ordered In0.75Ga0.25Se [P3m1], -3% biaxial strain in (0001), no Poisson relaxation by PBE+D3(BJ) => mean NN distance 2.587 Å, shortest In–X distance (X in the first shell) 2.610 Å, longest In bond length in the first coordination shell 2.770 Å
Cd2PtZn [P4/mmm] by SevenNet-l3i5 (machine-learned potential) (remark: without LO-TO splitting) => highest phonon wavenumber at q = 0 (without LO–TO splitting) 190 cm^-1